DFT results

O vacancy with 2 added F atoms near the monoclinic HfO$_{2}$(001)/amorphous SiO$_{2}$ interface, defect depth 0.2 Å from interface 1, host m-HfO$_{2}$
functional: HISS
remark: one site in one model; a metastable level in HSE06; includes a wider rearrangement of the stack; the same calculation in HSE06 missed its lab check
CTL (0/-1) relative to the m-HfO$_{2}$ VBM: 6.12 eV
CTL (-1/-2) relative to the m-HfO$_{2}$ VBM: 5.94 eV

HfO$_{2}$($\bar{1}$11) (monoclinic, clean surface), band of the antisymmetric Hf-O stretch of O bonded to three Hf (mixed with the skeletal bend at Hf bonded to seven O; one mode per cell) at the reacting site after the step HfCl4 → HfCl3* + Cl*, supercell cross-section 1.3 nm²
functional: rev-vdW-DF2
remark: such values missed their lab check in r2SCAN+rVV10; the product may have lower forms
harmonic vibrational frequency: 678 cm⁻¹

reaction MoHCp(CO)3(g) → Mo(s) + 5/2 C2H2(g) + 3 CO(g) + 1/2 H2(g)
functional: ωB97M-V with measured sublimation enthalpies
remark: this method missed its lab check
reaction enthalpy ΔH at T = 298 K: 5.77 eV

Si$_{3}$N$_{4}$ (amorphous, surface NH$_{2}$: 4.3 nm⁻², surface NH: 4.3 nm⁻²), etch step (*N)2SiF2 + HF(g) + NH3(g) → (*N)SiF3 + *NH + NH3(g) (HF breaking the Si-N back bond, with NH3 as the proton's relay; once the site has reacted with 1 HF), at the Si atom initially bonded to two F (1.59, 1.61 Å) and two N (1.73, 1.75 Å), 1.75 Å bond cleaved, 1.16 nm² surface cell
functional: HSE06-D3(BJ)//r2SCAN+rVV10
remark: one patch of a glass that a learned potential made; one site of one small amorphous model; the surface is metastable, as it has a lower form
theoretical E$_{gap}$ (thin slab, incl. surface states, before reaction): 4.71 eV
slab HOMO energy vs. vacuum before the reaction step: -5.53 eV
vacuum-referenced lowest unoccupied eigenvalue of the slab prior to the step: -0.82 eV